Calculated properties

According to rev-vdW-DF2, wurtzite BN has an energy per atom referenced to the P63/mmc structure of 11.61 meV atom⁻¹.